Calculations on lithium hexathiohypodiphosphate in P-3m1 with r2SCAN yield a static dielectric constant of 10.6.
Calculations on Er2SiO4S in Cmce with r2SCAN yield a static dielectric constant of 12.9.